First-principles data

PBEsol run on HgSbP [P3m1, trigonal], Ge(Sb), 1 in 9 finished: cell parameter a = 3.823 Å, length of lattice vector c = 5.417 Å, mean distance between the dopant and its 3 nearest neighbours = 2.484 Å, atomic volume change ΔΩ/Ω_0 = -0.903 %
r2SCAN run on TaVO5 [Pnma], In substituting for V, 1 in 4 finished: cell parameter a = 12.04 Å, b lattice parameter = 5.586 Å, length of lattice vector c = 7.075 Å, mean distance between the dopant and its 4 nearest neighbours = 2.008 Å, atomic volume change ΔΩ/Ω_0 = 3.327 %
r2SCAN run on Ti₃Co₂Cu₃ [P6̄2m, hexagonal] finished: cell parameter a = 6.537 Å, length of lattice vector c = 2.855 Å
PBEsol run on Mn2Ir, (010) film, about 7 Å thick (remark: not the ground state; doubtful) finished: cell parameter a = 5.120 Å, b lattice parameter = 7.828 Å, average nearest-neighbor distance ⟨d_NN⟩ = 2.449 Å, geometric thickness (center to center of the outermost atoms) = 5.920 Å
HSE06 run on SrMg₂O₃ [Immm, orthorhombic] finished: cell parameter a = 3.352 Å, b lattice parameter = 4.136 Å, length of lattice vector c = 10.54 Å, volumetric mass density = 4.185 g/cm³, average nearest-neighbor distance ⟨d_NN⟩ = 2.120 Å, shortest interatomic distance = 1.998 Å
r2SCAN run on La₁₀Sn₃Sb₃ [P6̄2m, hexagonal] finished: cell parameter a = 9.560 Å, length of lattice vector c = 6.842 Å
HSE06 run on CdGeP₂ chalcopyrite, N(P), 1 in 16 finished: cell parameter a = 5.721 Å, length of lattice vector c = 10.64 Å, mean distance between the dopant and its 4 nearest neighbours = 2.150 Å, atomic volume change ΔΩ/Ω_0 = -3.231 %
r2SCAN run on ScPd14Ag [P4/mmm] finished: cell parameter a = 5.558 Å, length of lattice vector c = 7.888 Å
r2SCAN run on Zr₂Ti₃CrN₆ [P1̄, triclinic], Sc(Zr), 1 in 4 finished: cell parameter a = 3.076 Å, b lattice parameter = 5.293 Å, length of lattice vector c = 8.084 Å, mean distance between the dopant and its 6 nearest neighbours = 2.209 Å, atomic volume change ΔΩ/Ω_0 = -0.838 %
HSE06 run on MgC₂ [P4₂/mnm, tetragonal], Hf(Mg), 1 in 16 finished: cell parameter a = 3.932 Å, length of lattice vector c = 4.915 Å, mean distance between the dopant and its 2 nearest neighbours = 2.239 Å, atomic volume change ΔΩ/Ω_0 = -0.447 %
r2SCAN run on Pd₂AgSn [P4/mmm, tetragonal] finished: cell parameter a = 4.001 Å, length of lattice vector c = 8.433 Å
r2SCAN run on WPd3Cu2 [P4/mmm], Co substituting for Cu, 1 in 8 finished: cell parameter a = 2.766 Å, length of lattice vector c = 10.87 Å, mean distance between the dopant and its 12 nearest neighbours = 2.671 Å, atomic volume change ΔΩ/Ω_0 = 0.151 %